Calculated properties

Zn4S2SeTe in P3m1, +2% uniaxial strain along [0001] by Stillinger-Weber (force field) -> energy relative to the unstrained structure 2.786 meV per atom, applied uniaxial stress (σ > 0 for tension) 1.925 GPa
SiSn in P-3m1, +1% uniaxial strain along [11-20] by CHGNet 0.3.0 (machine-learned potential) -> energy relative to the unstrained structure 0.265 meV per atom, applied uniaxial stress (σ > 0 for tension) 0.175 GPa
MoW3Nb in Fmm2, no. 42, ε_[010] = +2%, uniaxial by MACE-MPA-0 (machine-learned potential) -> energy relative to the unstrained structure 6.266 meV per atom, applied uniaxial stress (σ > 0 for tension) 6.108 GPa
BaVNiP2 in I-4m2, +2% biaxial strain in the (001) plane, other dimensions held by MACE-MPA-0 (machine-learned potential) -> energy relative to the unstrained structure 8.102 meV per atom, average in-plane normal stress (+ tensile, − compressive) 3.175 GPa